crystal  symmetry  case  theory  remark  electron affinity χ [eV]  experimental value
Ga3SeS2  -  sheet  LDA  -  3.71  -
tetragonal ordered Ga0.2Al0.8P  I-4  (100) surface, film thickness 8.7 Å  HSE06@PBE  -  4.67  -
Ga5P2As3  Imm2  (100) surface, 5.9 Å film  PBEsol  -  4.95  -
monoclinic zinc tungstate  C2/c  sheet, 1-layer slab  r²SCAN+rVV10  -  3.93  -
tetragonal germanium diselenide  I-42d  (110) surface, film thickness 12.9 Å  PBEsol  -  4.71  -
In2AsSb  R3m  (11-20) surface, 8.9 Å film  PBEsol  -  3.97  -
InAlN2  -  (11-20) film, about 8 Å thick (on the ordered crystal's own axes), with Y for the outermost In  r²SCAN  -  1.87  -
orthorhombic Si2CGe  Pmn21  (100) surface, film thickness 6.6 Å  PBEsol  -  4.47  -
trigonal ordered Hg0.5Cd0.5Se  P3m1  (11-20) surface, film thickness 4.4 Å  PBE+D4  -  3.78  -
InTe  C2/m  (010) surface, 8.9 Å film  PBEsol  -  4.47  -
trigonal SrCdSnH2  P3m1  (11-20) surface, film thickness 9.5 Å  r²SCAN  -  3.59  -
CdSb  Pbca  (001) surface, 8.7 Å film  LDA  -  4.03  -
theta-aluminium oxide  C2/m  (100) surface, film thickness 17.4 Å  PBE  -  2.63  Al2O3 (phase not stated): electron affinity = 1.92 eV
SnBiSbS4  -  sheet  LAK  doubtful  4.93  -
α-cadmium(II) sulfate  Pmn21  (100) surface, film thickness 9.8 Å  PBEsol  -  4.71  -
tetragonal ordered Hf0.5Zr0.5O2  I-4m2  (100) surface, film thickness 4.0 Å  HSE06@PBE  -  2.29  -
rutile hafnium dioxide  P42/mnm  (100) surface, film thickness 12.1 Å  PBEsol  -  3.90  HfO2 (phase not stated): electron affinity = 2.5 eV
Al2PAs  R3m  (11-20) surface, 7.9 Å film  PBEsol  -  4.41  -
zinc blende Si0.5Ge0.5  -  (110) surface, 3.9 Å slab, dangling bonds saturated with H  LDA  -  3.02  -
MgH2O2  -  sheet  r²SCAN  -  0.72  -
trigonal InBP2  P3m1  (11-20) surface, film thickness 7.3 Å  PBE  -  4.25  -
orthorhombic ordered W0.5Mo0.5Te2  Pmma  sheet, 1-layer slab  PBE  -  3.66  -
wurtzite magnesia  P63mc  (11-20) surface, film thickness 9.9 Å  r²SCAN+D4  -  2.06  MgO (rocksalt, Fm-3m): electron affinity = 0.85 eV (300 K)
zinc blende gallium(III) arsenide  F-43m  (110) surface, film thickness 22.4 Å  PBE+D3(BJ)  -  4.19  electron affinity = 4.07 eV (single crystal, (110) face, photoelectric threshold minus gap)